r²SCAN+D3(BJ) predicts that an iodine-for-tellurium substitution in triclinic Sn₃S₃Se₂Te (P1) (on 1 of 4 sublattice sites) has a unit-cell edge length a of 3.789 Å, a lattice parameter b of 6.259 Å, a lattice parameter c of 10.05 Å, a mean distance between the dopant and its 3 nearest neighbours of 3.063 Å and a volume change per atom of 0.972 %.
r2SCAN meta-GGA predicts that PdCuZnAl (P4mm) has a unit-cell edge length a of 3.038 Å and a lattice parameter c of 5.807 Å.
r2SCAN meta-GGA gives monoclinic Y₃Sc₂InN₆ (C2/m) a unit-cell edge length a of 10.57 Å, a lattice parameter b of 4.761 Å, a lattice parameter c of 6.683 Å, a calculated density of 5.780 g/cm^3, an average nearest-neighbor distance of 2.296 Å and a cell angle beta (conventional cell) of 108.4 degrees.
r2SCAN meta-GGA predicts that Bi substituting for Te (next to 6 Sn) in Sn4Ge2S3Te3 (Pm) (1 in 6) has a unit-cell edge length a of 7.163 Å, a lattice parameter b of 4.146 Å, a lattice parameter c of 11.24 Å, a mean distance between the dopant and its 6 nearest neighbours of 3.129 Å and a volume change per atom of -0.535 %.
r2SCAN meta-GGA predicts that a lithium-for-magnesium substitution in monoclinic MgAuAg₃ (C2/c) (on 1 of 6 sublattice sites) has a unit-cell edge length a of 4.066 Å, a lattice parameter b of 21.07 Å, a lattice parameter c of 4.021 Å, a mean distance between the dopant and its 12 nearest neighbours of 2.885 Å and a volume change per atom of -0.584 %.
r2SCAN meta-GGA predicts that a thallium-for-aluminum substitution in orthorhombic AuAl (Pnma) (x_Tl = 6.25%) has a unit-cell edge length a of 6.414 Å, a lattice parameter b of 3.458 Å, a lattice parameter c of 6.327 Å, a mean distance between the dopant and its 8 nearest neighbours of 2.942 Å and a volume change per atom of 1.641 %.
r2SCAN meta-GGA predicts that a chlorine-for-oxygen substitution (3-fold site) in rhombohedral La₂PbSnO₆ (R3) (on 1 of 24 sublattice sites) has a unit-cell edge length a of 6.108 Å, a lattice parameter c of 15.74 Å, a ⟨dNN⟩ at the dopant site of 2.652 Å and a volume change per atom of 3.917 %.
r²SCAN+rVV10 predicts that a bismuth-for-tellurium substitution (site 1 of 6) in trigonal TiMo₃S₂Te₆ (P3m1) (on 1 of 24 sublattice sites) has a unit-cell edge length a of 3.459 Å, a lattice parameter c of 27.63 Å, a mean distance between the dopant and its 3 nearest neighbours of 2.992 Å and a volume change per atom of -0.213 %.
r2SCAN meta-GGA predicts that a zinc-for-gallium substitution in orthorhombic MnGa₂SbO₈ (Cmmm) (on 1 of 4 sublattice sites) has a unit-cell edge length a of 6.338 Å, a lattice parameter b of 6.503 Å, a lattice parameter c of 5.987 Å, a mean distance between the dopant and its 6 nearest neighbours of 2.015 Å and a volume change per atom of 0.871 %.
r2SCAN meta-GGA gives a manganese-for-aluminum substitution (next to 1 C and 3 N) in rhombohedral Al₈C₃N₄ (R3̄m) (on 1 of 24 sublattice sites) a unit-cell edge length a of 3.228 Å, a lattice parameter c of 55.18 Å, a mean distance between the dopant and its 4 nearest neighbours of 2.046 Å and a volume change per atom of 0.583 %.
GGA-PBEsol gives a tin-for-nickel substitution in tetrataenite (NiFe) (x_Sn = 12.5%) a unit-cell edge length a of 2.494 Å, a lattice parameter c of 3.642 Å, a mean distance between the dopant and its 12 nearest neighbours of 2.590 Å and a volume change per atom of 5.018 %.
r2SCAN meta-GGA gives V2RhPt5 (Pbam) (remark: doubtful) a unit-cell edge length a of 5.496 Å, a lattice parameter b of 11.00 Å and a lattice parameter c of 3.857 Å.